{"formula": "anatase titanium dioxide", "sg": "I41/amd, #141", "case": "Co dopant on a Ti site, charge 0, spin 1/2, about C2v symmetry, nucleus: Co with 6 O at 1.77 to 1.92 Å, part of the defect and with the most spin", "xc": "DD-PBE0 on HSE06 geometries", "remark": "transition-metal guests' couplings missed their lab check; a lower, rearranged state exists; the orbital term is left out, and may be large", "isotropic ⁵⁹Co hyperfine coupling a [MHz]": -119, "axial ⁵⁹Co hyperfine coupling b (A∥ = a + 2b) [MHz]": -170}